DFT results

At the LDA level, Mo2As2P (Amm2) (remark: doubtful: it includes the strain energy of another functional's geometry) shows an energy measured from that of the Imm2 ordering with an unlike-pair fraction of 30% of -70.52 meV atom⁻¹.